## fluorinated monoclinic ZrO2(-111), with 18.0 F per nm², reaction Zr(CF3COO)3* + F* + CF3COOH(g) → Zr(CF3COO)4* + HF(g) at a top Zr atom (originally bonded to 6 F; already out on the surface, 6.4 Å from its lattice site), in a rebuilt form of the surface, 1.33 nm² cell
r2SCAN+rVV10 results
remark: not checked against measurements; crowded by its periodic images; includes a rearrangement of the surface; the surface has many rebuilt forms, and lower ones may exist; the surface is metastable, as it has a lower form
reaction energy ΔE for taking up the ligand: -0.56 eV

## amorphous In-Ga-Zn-O (In:Ga:Zn = 2:3:1), O atom (neighbours Ga at 1.99 Å (which has 5 O), Ga at 2.01 Å (6 O), In at 2.17 Å (5 O), In at 2.49 Å (6 O); 2.28 Å from the defect) at an O vacancy with one H 2.3 Å away (charge 0; as H on metal; the missing O was bonded to 2 In and 1 Ga; the metals nearest to the vacant site are Ga at 1.6 Å, In at 1.9 Å, In at 3.3 Å, In at 3.4 Å and Ga at 3.6 Å)
HSE06 on r2SCAN geometries results
remark: a learned potential made the glass; this form is never the stable one in HSE06
integrated s spin density within the atom's PAW sphere: 0.006 electrons
p component of the local spin magnetization in the PAW sphere: 0.074 electrons

## amorphous In-Ga-Zn-O (In:Ga:Zn = 1:1:2), hydroxyl's O at interstitial H (charge +1)
r2SCAN with a full core hole results
remark: such values missed their lab check; a learned potential made the glass; some sites include a lasting rearrangement of the glass
first-moment (centroid) shift ΔE of the O K-edge absorption versus the same atom in the defect-free host, mean for the 3 sites coordinated to 1 In and 1 Ga: 0.84 eV
O K-edge XAS centroid shift versus the same atom in the defect-free cell, averaged over 3 sites with 1 In, 1 Ga and 1 Zn neighbours: 1.03 eV
first-moment (centroid) shift ΔE of the O K-edge absorption versus the same atom in the defect-free host, mean for the 9 sites coordinated to 1 In and 2 Zn: 0.86 eV
mean O K-edge center-of-mass shift with respect to the defect-free structure at the same site, 3 sites bonded to 3 Zn: 0.91 eV

## cadmium selenide CdSe (P6_3mc), wurtzite structure, in shear on (10-10) along [-12-10], other stresses relaxed
RPBE results
remark: not checked against measurements
engineering shear strain γ_m corresponding to the stress maximum: 31.5 %

## gaseous ICl, name: iodine monochloride
G0W0@ωB97X-D3(BJ)//ωB97X-D3(BJ) results
binding energy of occupied level 1, counted from the highest, with levels of like energy grouped: 10.2 eV
binding energy of occupied level 2, counted from the highest, with levels of like energy grouped: 13.1 eV
binding energy of occupied level 3, counted from the highest, with levels of like energy grouped: 14.3 eV

## 2H-AlN, yttrium on the aluminum site paired with an aluminum monovacancy (Y_{Al}–V_{Al}), charge 0, spin 3/2, about Cs symmetry, nucleus: Al with 4 N at 1.87 to 1.89 Å, 1.87 Å from the atom with the most spin, mean of 2 alike
HSE06 hybrid DFT results
remark: the isotropic part lacks core polarization
²⁷Al principal hyperfine constant A_ii (smallest in magnitude): -8.66 MHz
intermediate-magnitude principal component of A(²⁷Al): -9.70 MHz
principal ²⁷Al hyperfine coupling of largest magnitude: -9.92 MHz

## perovskite BaTiO3 with 4 Na for Ba and 4 Nb for Ti in 8 formula units, one quasi-random cell, stress-free, space group Cc
r2SCAN+rVV10 results
remark: not checked against measurements
average bond length at the Ba sites: 2.812 Å
shortest Ba–ligand distance: 2.727 Å
effective coordination number of Ba: 11.9
largest Ba displacement magnitude u_max from ideal positions: 0.11 Å
average bond length at the Na sites: 2.707 Å
shortest Na–ligand distance: 2.437 Å

## added Ni atom in a-Zn2SiO4, charge -1, Fermi level at mid-gap, mean over cells' lowest sites
DD-PBE0 on r2SCAN geometries results
remark: not checked against measurements; a learned potential made the glass
solution energy relative to a free Ni atom: -0.18 eV

## a-InGaZnO4 with OH coverage of 6.9 nm⁻², surface O atom (bonded to Ga and 2 Zn; 2.8 Å below the adsorbate-free surface's top heavy atom) beside intact adsorbed (3-dimethylaminopropyl)dimethylindium, coverage 0.86 per nm²
HSE06 ΔSCF on r2SCAN+rVV10 geometries results
remark: its lab check passed, but had no case like this; one small patch, and a learned potential made the glass; the surface is metastable, as it has a lower form; partly dissociated, with a bond stretched by over 18%; a bond of the surface opens
BE(O 1s) relative to E_vac of the surface prior to adsorption (single-line experimental calibration): 534.82 eV
O 1s binding energy shift relative to the substrate peak: 0.29 eV

## F on S's site in free-standing monolayer SnS (puckered)
rev-vdW-DF2 results
q at E_F = E_VBM + E_g/2: 1 e

## m-ZrO2(010) with TiN(001) top and bottom electrodes and 5.5 additional O atoms per nm², N atom (bonded to 1 C at 1.32 Å and 5 Ti at 2.26 to 2.46 Å; bonded to the added C; in the electrode's outer plane) at interstitial C (1.3 Å outside the electrode's outer plane) in a stack
LAK ΔSCF on r2SCAN geometries results
remark: atoms' shifts narrowly missed their lab check; one small model of the interface
N 1s core-electron binding energy (CEBE) from the Fermi level, with one-line calibration to experiment: 398.00 eV
N 1s core-level shift relative to the mean binding energy inside the defect-free electrode: 0.88 eV

## α-Al2O3 (R-3c), silicon on the aluminum site paired with silicon on the aluminum site (Si_{Al}–Si_{Al}), charge +1, spin 1/2, about C1 symmetry, nucleus: O with 3 Al at 1.81 to 1.91 Å, 2.29 Å from the atom with the most spin
HSE06 hybrid DFT results
remark: this charge is never the stable one
integrated p spin density inside the atomic PAW sphere: 0.060 electrons

## amorphous-phase SiO2, θ(F) = 4.1 nm⁻², etch step (*O)2SiF2 + Cl(g) → (*O)SiClF2 + *O• (Cl• breaking the Si-O back bond, from the Si side), at a site where one Si atom starts bonded to F at 1.56, F at 1.58, O at 1.60, O at 1.61 Å, 1.45 nm² cell
transition-state theory on RPBE//r2SCAN+rVV10 results
remark: r2SCAN+rVV10 missed its lab check on barriers; a lower path may exist; one patch of a glass that a learned potential made; one site of one small amorphous model; semilocal DFT tends to lower or remove radicals' barriers; the surface is metastable, as it has a lower form; without the halogen atom's spin-orbit coupling
log10 of the rate of passing over the activation barrier in s⁻¹ per available site, gas reactant at 1 Torr, 25 °C: -20.6
log10 of the rate of passing over the activation barrier in s⁻¹ per available site, gas reactant at 1 Torr, 250 °C: -9.9
log10 of the rate of passing over the activation barrier in s⁻¹ per available site, gas reactant at 1 Torr, 600 °C: -4.1

## Si (Fd-3m), Ru_Si at the 90° Shockley partial, Burgers vector 1/6⟨112⟩, line along ⟨110⟩, glide plane (111), core structure: glide set, with the double-period reconstruction, one defect per 15.4 Å of line
r2SCAN meta-GGA results
shortest interatomic distance from Ru in the bulk crystal (charge state 0): 2.31 Å
Lowdin charge of Ru, bulk defect in charge state 0: 0.07 e
bulk defect relaxation volume (q = 0): -2.9 Å3

## the gas-phase abstraction Rh(MeCp)(chd) + OH → Rh(cyclo[C(CH2)CHCHCHCH])(chd) + H2O, chd: 1,3-cyclohexadiene
r2SCAN-D4//ωB97X-D3(BJ) results
remark: the same calculation in ωB97M-V missed its lab check on transition metals' reaction enthalpies
298 K reaction enthalpy: -118.5 kJ/mol

## SiHI2 adsorbed on Ni/Si-terminated NiSi(111) precovered with 2.6 PF3 per nm², 1.16 nm² cell
RPBE//rev-vdW-DF2 results
remark: the same calculation in rev-vdW-DF2 missed its lab check on clean surfaces; an adsorbed state may be short-lived
ΔE_f (vs. HI(g), SiH4(g), H2(g)): -0.98 eV
change in adsorbate binding energy from the clean surface (positive = weakened, negative = strengthened): 0.69 eV